Computed values

formula	theory	remark	binding energy of the free neutral atom to the sheet (positive if bound) [eV]
Mn adsorbed on free-standing single-layer 2H-WS2	r2SCAN+rVV10	not checked against measurements	0.69